First-principles data

Zr2Ag3 [I4/mmm], Nb substituting for Zr, 1 in 10 by r²SCAN -> ⟨d⟩ from the doped site to its 14 NNs 3.223 Å, change in average atomic volume -1.403 %
Cu4Zn2Sn2SeS7 [P1], close pair by MS0 -> calculated highest occupied to lowest unoccupied eigenvalue gap 0.353 eV
PtPd3Au2 [P4/mmm] by MACE-MPA-0 (machine-learned potential) -> V/N 16.3 A^3/atom
Ge1 Ni2 Sr1 [P6₃/mmc, hexagonal], neutral vacant Ni site (Va_Ni), 32-atom supercell, referenced to the pure elements by r²SCAN -> formation energy E_f 0.54 eV